Formula  Method  Remark  Result
amorphous Al51Hf49 oxide  r2SCAN+rVV10  a learned potential made the glass  harmonic specific heat at 100 K 0.134 J/g·K; harmonic specific heat at 150 K 0.212 J/g·K; harmonic specific heat at 200 K 0.279 J/g·K; harmonic specific heat at 250 K 0.332 J/g·K; harmonic specific heat at room temperature 0.372 J/g·K; harmonic specific heat at 400 K 0.426 J/g·K
glassy Nb$_{0.35}$Ti$_{0.35}$Zr$_{0.3}$O$_{2.17}$  r2SCAN+rVV10  a learned potential made the glass  harmonic specific heat at 500 K 0.627 J/g·K; harmonic specific heat at 600 K 0.650 J/g·K
amorphous In66Ga24Sn10 oxide  r2SCAN+rVV10  a learned potential made the glass  harmonic specific heat at 100 K 0.170 J/g·K; harmonic specific heat at 150 K 0.248 J/g·K; harmonic specific heat at 200 K 0.308 J/g·K; harmonic specific heat at 250 K 0.352 J/g·K; harmonic specific heat at room temperature 0.384 J/g·K; harmonic specific heat at 400 K 0.423 J/g·K
amorphous Ti69Nb19Bi12 oxide  r2SCAN+rVV10  a learned potential made the glass  harmonic specific heat at 100 K 0.201 J/g·K; harmonic specific heat at 150 K 0.314 J/g·K; harmonic specific heat at 200 K 0.403 J/g·K; harmonic specific heat at 250 K 0.470 J/g·K; harmonic specific heat at room temperature 0.519 J/g·K; harmonic specific heat at 400 K 0.583 J/g·K
glassy Sn$_{0.44}$Al$_{0.35}$In$_{0.21}$O$_{1.72}$  r2SCAN+rVV10  a learned potential made the glass  harmonic specific heat at 100 K 0.166 J/g·K; harmonic specific heat at 150 K 0.257 J/g·K; harmonic specific heat at 200 K 0.331 J/g·K; harmonic specific heat at 250 K 0.389 J/g·K; harmonic specific heat at room temperature 0.433 J/g·K; harmonic specific heat at 400 K 0.490 J/g·K
glassy Ge$_{0.05}$Se$_{0.24}$S$_{0.71}$  r2SCAN+rVV10  a learned potential made the glass  harmonic specific heat at 500 K 0.527 J/g·K; harmonic specific heat at 600 K 0.534 J/g·K
glassy Ge$_{0.46}$Si$_{0.17}$Se$_{0.37}$  r2SCAN+rVV10  a learned potential made the glass  harmonic specific heat at 500 K 0.358 J/g·K; harmonic specific heat at 600 K 0.362 J/g·K
glassy Sr$_{0.5}$Zr$_{0.5}$O$_{1.5}$  r2SCAN+rVV10  a learned potential made the glass  harmonic specific heat at 500 K 0.505 J/g·K; harmonic specific heat at 600 K 0.517 J/g·K